Zn2SrAs2 in P-3m1 was studied in PET-OMat-S (machine-learned potential), where its mean lattice thermal conductivity at 300 K equals 3.641 W/(m K), its lattice thermal conductivity across the c axis at 300 K equals 4.030 W/(m K), its lattice thermal conductivity along the c axis at 300 K equals 2.861 W/(m K) and its mean lattice thermal conductivity at 300 K with a single isotope of each element equals 3.666 W/(m K).
Within GGA-PBEsol, RhRu3 in P-6m2 (remark: without LO-TO splitting) is found to have a highest zone-center phonon frequency of 271 cm⁻¹.